Simulation summary

Calculations on the scandium indium aluminum nitride Sc₂InAl₃N₆ (Cm) (-4.5% (001) biaxial strain) with DFT-r2SCAN yield an average electron effective mass of 0.58 m₀.
Calculations on ordered Ga₀.₅Al₀.₅P₀.₅Sb₀.₅ (I-4m2) with optB88-vdW yield an average electron effective mass of 0.08 m₀.
With DFT (LDA), we obtain for the silver aluminum telluride AgAlTe₂ (I-42d) an average electron effective mass of 0.09 m₀.
With DFT-PBE, we obtain for cubic CaTiO3 (Pm-3m) an average electron effective mass of 0.55 m₀.
Calculations on ordered Hf₀.₂₅Zr₀.₇₅S₂ (P-4m2) with DFT-r2SCAN yield an average electron effective mass of 0.20 m₀.
With DFT (LDA), we obtain for the cesium indium chloride CsInCl₂ (Cmcm) an average electron effective mass of 0.77 m₀.
Calculations on Al3Ta3N8 (P-6) (at 15 GPa) with DFT (LDA) yield an average electron effective mass of 0.77 m₀.
Calculations on Cd7ZnS8 (P3m1) (+1.6% biaxial strain in the (11-20) plane) with DFT (LDA) yield an average electron effective mass of 0.10 m₀.
Calculations on the zirconium chloride ZrCl₄ (P2/c) with GLLB-SC (remark: doubtful) yield an average electron effective mass of 2.96 m₀.
With DFT-PBE, we obtain for ordered AlAs₀.₅Sb₀.₅ (P3m1) an average electron effective mass of 0.11 m₀.
With PW91, we obtain for ordered Na₀.₇₅Li₀.₂₅Br (P-43m) an average electron effective mass of 0.41 m₀.
With DFT-PBEsol, we obtain for α-Cs₃Sb₂Cl₉ (P321) (8 GPa) an average electron effective mass of 0.36 m₀.
Calculations on ordered ZnS₀.₈Se₀.₂ (I-4m2) (-1.2% (001) biaxial strain) with DFT-r2SCAN yield an average electron effective mass of 0.18 m₀.
With DFT-PBE, we obtain for the sodium platinum oxide Na₂PtO₃ (Fddd) (-2% (001) biaxial strain) (remark: doubtful) an average electron effective mass of 1.75 m₀.
Calculations on Cs2SrV4O12 (P4/mmm) (+3% uniaxial strain along [001], other dimensions held) with DFT-PBEsol yield an average electron effective mass of 2.25 m₀.
Calculations on α-NaS (P-62m) with DFT-PBEsol yield an average electron effective mass of 0.37 m₀.